Calculated properties

rhombohedral gold indium antimonide AuIn4Sb (No. 166), (11-20) facet, film thickness 4.6 Å by r2SCAN+SOC (remark: doubtful) => DOS within ~0.2 eV of EF 0.398 states/eV per atom